First-principles data

crystal & system & functional & shortest Ru-N distance [Å] & deformation energy of the sheet [eV] \\
\hline
single Ru atom on freestanding monolayer h-BN with a single B vacancy whose 3 rim atoms are exchanged for O & saddle-point geometry for through-sheet diffusion & r2SCAN+rVV10 & 2.33 & 3.07 \\